First-principles data

Boltzmann equation in PET-MAD, on a structure that the potential relaxed and DFT didn't predicts that hexagonal YTa3S6 (P-62m) (temperature: 300) has a mean lattice thermal conductivity at 300 K by the Boltzmann equation in a learned potential of 10.87 W/(m K), a lattice thermal conductivity in its best direction at 300 K by the Boltzmann equation in a learned potential of 13.40 W/(m K), a lattice thermal conductivity in its worst direction at 300 K by the Boltzmann equation in a learned potential of 5.80 W/(m K), a ratio of the best direction's lattice thermal conductivity to the worst's at 300 K by the Boltzmann equation in a learned potential of 2.31, a mean lattice thermal conductivity with one isotope of each element at 300 K by the Boltzmann equation in a learned potential of 10.96 W/(m K) and a mean width of the phonons, as a share of their frequency, at 300 K by the Boltzmann equation in a learned potential of 0.5 %.

r²SCAN gives rhombohedral NaHf3P4 (R-3m) a formation energy of -1.19 eV/atom.